Calculated properties

Compound, System, Functional, Remark, "log10 of the reverse rate constant in s⁻¹ at 300 °C, per site at unit coverages"
step H2* + F* → HF* + H* on Mo(110) with a preadsorbed F coverage of 7.1 nm⁻², slab cell with a surface area of 1.12 nm², harmonic transition-state theory on RPBE//rev-vdW-DF2, "the layer rearranges into a higher form than its reference, and a lower one may exist; an adsorbed state may be short-lived", 9.6